DFT results

- CsCl-type cesium auride, +2% uniaxial deformation along [110]: PBE energy relative to the unstrained cell 0.766 meV/atom, uniaxial stress, positive in tension 0.289 GPa
- Ti2NbHfO8 in #47, at 16 gigapascals: r2SCAN density of states within about 0.4 eV of the Fermi level 0.347 states/eV per atom
- Tl6SiGeF14 in Cmmm, at 4.5 GPa: revPBE mean electron effective mass 0.47 electron masses
- cubic perovskite CsCaF3 in Pm-3m: GW (G0W0@PBE) calculated smallest direct gap 10.55 eV
- Co4Ir2NbW in #38: LDA (remark: doubtful) net magnetic moment 0.00 μB per atom
- CaLiSb in #129, (001) biaxial strain, ε = +1%: PBEsol lattice constant a 4.525 Å, lattice constant c 7.213 Å, density 3.796 g/cm³, mean distance to the nearest neighbour 2.937 Å, shortest distance from Li to its first shell of neighbours 2.828 Å, longest distance from Li to its first shell of neighbours 3.269 Å
- HfSiO4 in I41/amd: optB88-vdW hole mass (harmonic mean over directions) 2.323 m_e
- Cd3HgS2Se2 in #156, (0001) biaxial strain, ε = +1%: HSE06 calculated smallest direct gap 0.879 eV
- SnZnO2 in #107: PBE+D3(BJ) formation energy -1.33 eV per atom
- Ti5HfC3N3 in #8, (100) biaxial strain, ε = +3.6%: GFN1-xTB (tight binding) energy relative to the unstrained cell 32.17 meV/atom, mean in-plane stress, positive in tension 13.10 GPa
- Hg3Se2Te in P3m1: PBEsol formation energy -0.16 eV per atom
- SnSiGe2 in Cm, +2% uniaxial strain along [100], other dimensions held: LDA energy relative to the unstrained cell 3.795 meV/atom, uniaxial stress, positive in tension 2.609 GPa
- ordered In0.5Al0.5N in #156: PBEsol shear modulus (Hill average) 76.03 GPa, Young's modulus (Hill average) 197.3 GPa, elastic constant C11 264.0 GPa, elastic constant C12 109.5 GPa, elastic constant C13 96.13 GPa
- SnHfSSe3, free-standing 2D crystal: HSE06 (remark: doubtful: the run may have ended in a false, metastable or unconverged electronic or spin state) work function 6.24 eV
- NbZr2O6 in #71: SevenNet-l3i5 (machine-learned potential) formation energy -2.91 eV per atom
- Ta2YLaO8 in #3, +1% uniaxial deformation along [010]: HSE06@PBE calculated smallest direct gap 6.084 eV